According to HSE06, InCdSbTe (space group #160) has a computed direct band gap of 0.73 eV, a ρ of 5.61 g/cc and a decomposition energy (negative if stable) of 20 meV/atom.

At the r²SCAN level, Y2In2S (space group R-3m) shows a magnetic moment per atom of 0.00 Bohr magnetons per atom.

According to r²SCAN, CuMgInTe3 (space group Cm) has a largest eigenvalue of κ_lat (r2SCAN, phonon BTE, T = 300 K) of 7.35 W/m-K and a r2SCAN gain in phonon thermal conductivity at room temperature with all elements monoisotopic of 1.68 %.

According to r2SCAN+rVV10, a pyrite-type ZnSe2(201) slab (space group #205) has a surface formation energy of 0.54 J/m^2.

At the r2SCAN+rVV10 level, Ca2SiSe4 (space group Pnma) shows a ρ of 3.61 g/cc, a decomposition energy (negative if stable) of 8 meV/atom and a cohesive energy of the solid of 4.41 eV atom⁻¹.

According to HSE06, Sr2BN2Br (space group #166) (remark: with a line 86% as strong at 53 cm⁻¹) has a position of the strongest Raman peak (HSE06) of 299 cm⁻¹.

According to r2SCAN, for the best-conducting or the mean polarisation, Zr2SiSb3 (space group P21/m) (remark: above a zero of ε1 at 0.73 eV that is too damped to count) has a lowest plasmon energy (best-conducting or mean polarization) of 16.94 eV.

At the r²SCAN level, Sc2Ti2O7 (space group Fd-3m) shows a bulk modulus K of 211 GPa.